Calculated properties

Formula & Symmetry & Functional & Remark & Result \\
\hline
La₄Au₂In₅ & P2/m & r2SCAN & - & In 5s electron count per atom (filled states) 1.2; barycentre of the filled part of the In 5s band referenced to the Fermi energy -5.29 eV; In 5p electron count per atom (filled states) 2.0; barycentre of the filled part of the In 5p band referenced to the Fermi energy -1.98 eV \\
Sr4Cu & Pm-3m & r2SCAN & - & 450 nm reflectance 44 %; 550 nm reflectance 71 %; 633 nm reflectance 69 %; 650 nm reflectance 69 % \\
VNi₁₂In₃ & P4/mmm & r2SCAN & - & nearest-neighbour Ni–Ni distance 2.45 Å; NN V–Ni separation 2.45 Å; NN Ni–In separation 2.58 Å \\
Sr₂YMn₂AlO₇ & Ima2 & r²SCAN+U & - & O 2p electron count per atom (filled states) 5.2; band center ε_2p − E_VBM of occupied O states -4.15 eV \\
RbLiSnS2 & C2/m & r²SCAN+rVV10 & - & average Bader volume of Rb 29.2 Å³; average Bader volume of Li 3.3 Å³; average Bader volume of Sn 29.1 Å³; average Bader volume of S 36.1 Å³ \\
Na₂Pb₃S₄ & C2/m & HSE06 & - & calculated min. direct gap 2.12 eV; calculated band-gap energy (incl. SOC) 1.78 eV; calculated smallest same-k valence-to-conduction gap with SOC 1.78 eV \\
YPtSi & I4₁md & r2SCAN & - & resistivity–mean free path product along the worst axis 18.6 ×10⁻¹⁶ Ω m² \\
LaCo₂Zn₃ & Pmma & r2SCAN & - & absolute value of the nuclear quadrupole coupling constant of cobalt 34.1 MHz; highest nuclear quadrupole resonance frequency of cobalt 7.23 MHz \\
Rb₅SbO₅ & C2/c & r2SCAN & - & average Bader volume of Rb 25.6 Å³; average Bader volume of Sb 11.9 Å³; average Bader volume of O 18.1 Å³ \\
CsSrScBr₆ & P3̄1c & r²SCAN+rVV10 & - & average Bader volume of Cs 40.3 Å³; average Bader volume of Sr 19.7 Å³; average Bader volume of Sc 10.4 Å³; average Bader volume of Br 43.3 Å³ \\
Ca₄Ag₃Ge & R3̄m & r2SCAN & metallic, and in good metals electrons carry most of the heat & Pugh's ratio B/G 1.78; longitudinal sound velocity v_L 4.02 km/s; speed of sound (transverse waves) 2.28 km/s; mean acoustic wave velocity 2.53 km/s; Debye characteristic temperature 259 K; minimum phonon thermal conductivity 0.56 W/m·K \\
LuRhF7 & P21 & r2SCAN & - & formation energy -2.9 eV atom⁻¹ \\